[HISS] intermetallic TaCo3 (P63/mmc), Rh(Co), 1 in 18 (remark: doubtful: the cells may be in different spin or electronic states, so their differences needn't come from the stated change): density of states within about 0.4 eV of the Fermi level = 0.373 states/eV per atom
[r2SCAN meta-GGA] intermetallic TaAl (I41/amd), (110) surface plane, 11.1 Å film: mean distance to the nearest neighbour = 2.738 Å, distance between the film's outermost nuclei = 9.790 Å, shortest distance between two atoms = 2.648 Å
[PET-OMat-S (machine-learned potential)] niobium manganese germanide Nb2Mn3Ge (P63/mmc): shear modulus (Hill average) = 73.71 GPa, Young's modulus (Hill average) = 189.3 GPa, elastic constant C11 = 231.2 GPa, elastic constant C12 = 103.0 GPa, elastic constant C13 = 88.27 GPa, elastic constant C33 = 296.9 GPa
[r2SCAN meta-GGA] lithium cadmium germanide Li2CdGe (Fm-3m): density of states within about 0.2 eV of the Fermi level = 0.320 states/eV per atom, mean Fermi velocity = 8.532 10⁵ m/s
[r2SCAN meta-GGA] Nb4SeS (Imma): density of states within about 0.4 eV of the Fermi level = 0.562 states/eV per atom
[DFT-LDA] Ni5SiSe2 (I4/mmm), 2D sheet, 2 layers: density of states within about 0.2 eV of the Fermi level = 0.542 states/eV per atom
[r2SCAN+D3(BJ)] GeSiC (I-4m2), (100) surface, 8.3 Å film: density of states within about 0.2 eV of the Fermi level = 0.192 states/eV per atom
[r2SCAN+D4] Ga2S2Te (R-3m): volume = 21.5 Å³ per atom
[HSE06 hybrid DFT] intermetallic TiRu3Al2 (Cmmm), (010) surface plane, 12.7 Å film: calculated band gap = 0.00 eV
[r2SCAN meta-GGA] YZn2Ga2 (P4/nmm), (100) surface, 8.1 Å film: mean distance to the nearest neighbour = 2.622 Å, distance between the film's outermost nuclei = 6.604 Å, shortest distance between two atoms = 2.444 Å
[DFT (PBEsol)] intermetallic CoAuSn6 (R-3): formation energy = -0.05 eV per atom
[HSE06 hybrid DFT] potassium sodium copper sulfide KNaCu2S2 (Imm2): density = 3.456 g/cm³, mean distance to the nearest neighbour = 2.551 Å, lattice constant a = 3.954 Å, lattice constant b = 17.82 Å, lattice constant c = 6.910 Å, mean distance from K to its 12 nearest neighbours = 3.212 Å
[r2SCAN+rVV10] intermetallic MnAl3 (P42/mnm), (100) surface plane, 9.3 Å film (remark: doubtful: it includes the strain energy of another functional's geometry): surface energy = 1.83 J/m²
[r2SCAN+SOC] intermetallic HfPd2Ag (P4/mmm), (110) surface plane, 9.6 Å film: surface energy = 1.46 J/m²
[PBEsol+D3(BJ)] InBiS, I substituting for S in a sheet, 1 in 12: calculated widest gap near the Fermi level = 1.125 eV, calculated gap between filled and empty levels = 0.000 eV
[optB86b-vdW] CuAl3 (I4/mmm): density of states within about 0.4 eV of the Fermi level = 0.367 states/eV per atom